Simulation summary

Q: What does r2SCAN meta-GGA give for the NbNi<sub>4</sub>(100) surface (#74) (non-spin-polarized)?
A: The work function is 4.7 eV.

Q: What does r2SCAN meta-GGA give for the Mn<sub>3</sub>Ni<sub>12</sub>As(111) surface (#229)?
A: The work function is 4.7 eV.

Q: What does r2SCAN meta-GGA give for the Cu<sub>3</sub>O<sub>2</sub>(0001) surface (#166)?
A: The work function is 5.4 eV.

Task: estimate the r2SCAN meta-GGA result for the (100) surface of Zr2Ti3Si4 (P21/c).
Answer: work function 4.8 eV